Calculations on the reaction HCHO* → HCO* + H* on Ru(0001) precovered with 11.8 O per nm² (1.02 nm² cell) with RPBE//rev-vdW-DF2 (remark: the barrier may be too high, as the path starts above the reactants' lowest state) yield an activation energy of the reverse reaction from the separately adsorbed products of 0.65 eV and a change in transition-state energy from the clean surface, with both energies relative to the gas of 1.54 eV.
With RPBE//rev-vdW-DF2, we obtain for the decomposition of surface-bound CH3CH2OH to surface-bound CH3CHOH and H on Mo(110) with 5.3 coadsorbed I atoms per nm² (1.12 nm² cell) (remark: the layer rearranges into a higher form than its reference, and a lower one may exist; the barrier may be too high, as the path starts above the reactants' lowest state) an activation energy of the reverse reaction from the separately adsorbed products of 0.62 eV.